Calculated properties

* an O vacancy with added N near the interface of amorphous HfO2 on amorphous In3GaZn2O8, 0.0 Å into the amorphous HfO2 from interface 2: HISS (remark: one site in one model; includes a wider rearrangement of the stack; the same calculation in HSE06 missed its lab check) transition level above valence band of amorphous In3GaZn2O8 (+4/+2) 1.71 eV
* N_O near the a-Al₂O₃/a-In₃GaZn₂O₈ interface, d = 0.1 Å from interface 1 into a-In₃GaZn₂O₈, first shell 1 Al / 1 Ga / 1 In: HSE06 (remark: one site in one model; a metastable level; the glass itself may hold the carrier; not converged with the cell's size; this method missed its lab check) transition level above valence band of amorphous In3GaZn2O8 (+1/0) 1.54 eV, transition level below conduction band of amorphous In3GaZn2O8 (+1/0) 0.72 eV, transition level above valence band of amorphous Al2O3 (+1/0) 1.37 eV, transition level below conduction band of amorphous Al2O3 (+1/0) 4.07 eV